First-principles data

transition-state theory on optB88-vdW//r2SCAN+rVV10 (no better than guessing on published processes) gives the initial uptake of tetrakis(dimethylamido)hafnium after the inhibitor (dimethylamino)trimethylsilane (100 Pa; a full layer wherever it stays) on pristine Ru(0001) compared to a-HfO$_2$ with a surface OH density of 6.7 per nm² (precursor at 10 Pa) (remark: r2SCAN+rVV10 missed its lab check on sticking probabilities; first steps on ideal surfaces, not a film's selectivity; one patch of a glass that a learned potential made; the limits are for a further step that takes 1 s or no time; this approach missed its lab check on selectivity; uptake on HfO2 is rough; uptake on Ru(0001) may be too high) a lower limit of log10 of the uptake rate on Ru(0001) over that on HfO2 (150 °C) of -11.8, a lower limit of log10 of the uptake rate on Ru(0001) over that on HfO2 (250 °C) of -9.5, a upper limit of log10 of the uptake rate on Ru(0001) over that on HfO2 (150 °C) of 1.1 and a upper limit of log10 of the uptake rate on Ru(0001) over that on HfO2 (250 °C) of 0.8.